Computed values

zinc substituted for silicon at the (011) twin boundary in MnP-structured NiSi, Si substitutional site, 0.9 Å off the boundary plane, 1 solute/0.66 nm²
functional: r2SCAN
remark: not checked against measurements
segregation energy from substitutional solution in the NiSi bulk (negative when the solute is bound): 0.09 eV